DFT results

| compound | symmetry | case | functional | result |
|---|---|---|---|---|
| tetragonal ScPt$_2$Sn | P4/mmm | - | PET-OMat-S (machine-learned potential) | lowest optical-branch frequency at the BZ center (negative for an imaginary mode) -38.59 1/cm |
| AlGaTe3 | P21/m | - | DFT (LDA) | lowest optical-branch frequency at the BZ center (negative for an imaginary mode) 18.10 1/cm |
| rhombohedral CaZnBr$_2$ | R$\bar{3}$m | - | WC | lowest optical-branch frequency at the BZ center (negative for an imaginary mode) -36.10 1/cm |
| GeTe2 | P21/c | at 3 GPa | r2SCAN+D3(BJ) | lowest optical-branch frequency at the BZ center (negative for an imaginary mode) 32.73 1/cm |
| hexagonal LiO | - | - | DFT-PBEsol | lowest optical-branch frequency at the BZ center (negative for an imaginary mode) 129.7 1/cm; mean clamped-ion dielectric constant 3.159; static refractive index n(0) averaged over directions 1.777; linear birefringence (e-ray index minus o-ray index) 0.315 |
| trigonal SrMg$_2$P$_2$ | P$\bar{3}$m1 | +1.6% axial strain in the [0001] direction | DFT-r2SCAN | lowest optical-branch frequency at the BZ center (negative for an imaginary mode) 124.1 1/cm; isotropic average of the lattice thermal conductivity tensor at 300 K 7.058 W/(m K); κ$_{lat}$ ⊥ c at 300 K 7.824 W/(m K); c-axis component of the lattice thermal conductivity tensor at 300 K 5.524 W/(m K); isotropic average of the lattice thermal conductivity tensor at 300 K in the absence of isotopic disorder 7.163 W/(m K) |
| cubic VMnIn$_2$ | F$\bar{4}$3m | - | HISS | lowest optical-branch frequency at the BZ center (negative for an imaginary mode) -236.1 1/cm |
| monoclinic Na$_4$H$_2$O$_2$BrCl | Pm | -3% strain along the [010] axis, no transverse cell relaxation | DFT-HSE06 | lowest optical-branch frequency at the BZ center (negative for an imaginary mode) 66.82 1/cm |
| Na4Se3S | P3m1 | - | PBE0 | lowest optical-branch frequency at the BZ center (negative for an imaginary mode) 44.52 1/cm |
| orthorhombic Ba$_3$CdO$_4$ | Cmmm | using the Ba$_3$SrO$_4$ cell parameters | r2SCAN+D3(BJ) | lowest optical-branch frequency at the BZ center (negative for an imaginary mode) -129.5 1/cm; mean clamped-ion dielectric constant 4.478; static refractive index n(0) averaged over directions 2.116 |
| orthorhombic GeSSe | I2$_1$2$_1$2$_1$ | - | PET-MAD-S 1.6 (machine-learned potential) | lowest optical-branch frequency at the BZ center (negative for an imaginary mode) 59.95 1/cm; isotropic average of the lattice thermal conductivity tensor at 300 K 4.856 W/(m K); isotropic average of the lattice thermal conductivity tensor at 300 K in the absence of isotopic disorder 5.033 W/(m K) |
| Mo2RhNi | Pmmm | - | DFT-HSE06 | lowest optical-branch frequency at the BZ center (negative for an imaginary mode) 134.4 1/cm |